Computed values

[PBEsol] Hg2Pb2AsP2Sb (No. 5), fixed Cd2Pb2AsP2Sb cell: frequency of the lowest Γ-point optical mode (negative values denote imaginary frequencies) = 25.34 cm^-1